DFT results

[one-shot HSE06 on r²SCAN+rVV10 orbitals and geometries] unsupported monoclinic θ-Al₂O₃(100) film (C2/m, 6 cation layers), indexed on a 11.8 × 2.9 × 5.6 Å cell, 2×1 cell, with 5 H2O taken up on each face per 33 Å² cell (remark: not checked against measurements): energy relative to the bulk α (corundum, R-3c) phase and free H2O at 0 K = -73.0 meV per cation, energy of the crystal that it was cut from relative to the bulk α (corundum, R-3c) phase = 45.1 meV per cation